DFT results

Task: estimate the r2SCAN result for a (0001)-oriented surface of Ti2Tl2N (P6_3/mmc, hexagonal).
Answer: workfunction 4.4 eV

Task: estimate the r2SCAN result for the (102) surface of VCu (P4/nmm).
Answer: workfunction 4.4 eV

Task: estimate the r2SCAN result for a (10-11)-oriented surface of Mo3S3Br (R-3, rhombohedral).
Answer: workfunction 5.2 eV

Task: estimate the r2SCAN result for a (107)-oriented surface of CuAu2 (I4/mmm, tetragonal).
Answer: workfunction 5.0 eV

Task: estimate the r2SCAN result for a (211)-oriented surface of TcSi (Pm-3m, cubic).
Answer: workfunction 4.4 eV

Task: estimate the r2SCAN result for the (103) surface of CaPd2As2 (I4/mmm).
Answer: workfunction 4.0 eV

Q: What does r2SCAN give for a (001)-oriented surface of MgVOsIr (Pmma, orthorhombic)?
A: The workfunction is 4.3 eV.

Task: estimate the r2SCAN result for a (112)-oriented surface of Ca2Pd9Hg (P4/mmm, tetragonal).
Answer: workfunction 4.0 eV